Calculated properties

- AgRh3Mg4 [I4/mmm]: DFT-r2SCAN heat of formation -0.4 eV atom⁻¹
- Al3Nb4Sc2C3 [C2/c]: DFT-r2SCAN heat of formation -0.7 eV atom⁻¹
- NiPd3Zn [C2/m]: DFT-r2SCAN heat of formation -0.3 eV atom⁻¹
- Sn3In2Ca3 [Cmcm]: DFT-r2SCAN heat of formation -0.5 eV atom⁻¹
- Ni9CuSb2 [P4/mmm]: DFT-r2SCAN heat of formation 0.0 eV atom⁻¹
- AmAsO4 (americium arsenate) [I4_1/a]: DFT-r2SCAN heat of formation -2.3 eV atom⁻¹
- Cu8As2P [Immm]: DFT-r2SCAN heat of formation 0.1 eV atom⁻¹
- Pt3PdCa2As4 [P-4m2]: DFT-r2SCAN heat of formation -0.8 eV atom⁻¹
- Ga5In4Zn [C2]: DFT-r2SCAN heat of formation 0.1 eV atom⁻¹
- MnYBaTe4 [P2_1/m]: r2SCAN+rVV10 heat of formation -1.3 eV atom⁻¹
- NiNaCs2Br6 [P-3m1]: r2SCAN+U+rVV10 heat of formation -1.3 eV atom⁻¹
- IrInSe3 [P3]: DFT-r2SCAN heat of formation -0.5 eV atom⁻¹